Formula & Space group & Case & Method & Result \\
\hline
Cd1 Hg1 Se1 Te1 & P3m1, no. 156 & under uniaxial strain of +1.2% in the [1$\bar{1}$00] direction & r2SCAN meta-GGA & volume 32.5 Å³/atom \\
C3Te8 & P-1 & at 1 GPa & HISS & calculated band gap 0.78 eV \\
Ga2 Pd3 & P$\bar{3}$m1, no. 164 & - & PET-MAD-S 1.6 (machine-learned potential) & formation energy -0.55 eV/atom \\
Sc2CrNi9 & P4/mmm & +1.5% uniaxial strain along [001] & DFT (PBEsol) & density of states within about 0.4 eV of the Fermi level 0.859 states/eV per atom; spin polarisation near the Fermi level 30.06 %; largest spin moment on one atom 1.164 μB; energy relative to the unstrained cell 1.279 meV/atom; uniaxial stress, positive in tension 2.541 GPa \\
Ag5 Br4 F1 & I4/mmm, no. 139 & - & r2SCAN meta-GGA & electron effective mass 0.25 m_e \\
Au4 Zr1 & I4/m, no. 87 & +2% biaxial strain parallel to (001) & optB86b-vdW & density of states within about 0.2 eV of the Fermi level 0.369 states/eV per atom \\
Pu3 Sn1 & P4mm, no. 99 & - & HSE03 & calculated band gap 0.00 eV \\
Mg3 S5 Se1 Zn3 & P1, no. 1 & under uniaxial strain of +1.2% in the [100] direction & DFT (PBEsol) & calculated band gap 2.47 eV \\